α-tungsten diphosphide, -1.5% uniaxial strain along [100]
functional: PBEsol
lowest ω<sub>opt</sub>(Γ) (< 0 if imaginary): 139.4 cm^-1